{"formula": "SnPb4S4Te", "sg": "R3m, no. 160", "xc": "GGA-PBEsol", "lattice parameter along the a axis [Å]": 4.227, "c [Å]": 51.70, "mass per unit volume [g cm⁻³]": 7.492, "⟨dNN⟩ [Å]": 2.955}
{"formula": "Cd2SnPb3S6", "sg": "P-3m1, no. 164", "xc": "MACE-MPA-0 (machine-learned potential)", "bulk elastic modulus [GPa]": 58}
{"formula": "Li2CaAg2Sb2", "sg": "R-3m", "xc": "GGA-PBEsol", "density of states within about 0.2 eV of the Fermi energy [states/eV per atom]": 0.153}
{"formula": "C2H6N10S2", "sg": "P-1, no. 2", "case": "at p = 1.5 GPa", "xc": "DD-PBE0", "calculated direct band gap [eV]": 4.173}
{"formula": "Ru4CuAl5", "sg": "P4/mmm", "case": "+3% uniaxial strain along [100], other dimensions held", "xc": "TASK", "density of states within about 0.2 eV of the Fermi energy [states/eV per atom]": 0.537}
{"formula": "ZnAuCu3", "sg": "C2/c, no. 15", "xc": "r²SCAN", "calculated band gap [eV]": 0.00}
{"formula": "PbSn5Se6", "sg": "C2/m", "xc": "TM", "average volume per atom [Å³ per atom]": 26.8}
{"formula": "MgAl2GeO6", "sg": "P-3m1", "xc": "DFT-LDA", "remark": "doubtful: it includes the strain energy of another functional's geometry", "ΔEf [eV per atom]": -2.76}
{"formula": "MgPbSe2", "sg": "Pmmn, no. 59", "xc": "rev-vdW-DF2", "remark": "doubtful", "lowest photon energy hν with α ≥ 10 μm⁻¹ [eV]": 1.541, "extinction coefficient κ (λ = 589 nm)": 1.497}
{"formula": "ZrBi3AgNa2S8", "sg": "C2/m, no. 12", "xc": "HSE", "lattice parameter along the a axis [Å]": 13.72, "unit cell dimension b [Å]": 7.967, "c [Å]": 8.104, "mass per unit volume [g cm⁻³]": 5.144, "⟨dNN⟩ [Å]": 2.712, "conventional unit cell angle β [degrees]": 124.7}
{"formula": "TiBa2OS3", "sg": "Immm, no. 71", "xc": "r²SCAN", "calculated direct band gap [eV]": 1.101}
{"formula": "Ruddlesden-Popper barium orthostannate", "xc": "r²SCAN", "median optical transition energy [eV]": 9.010}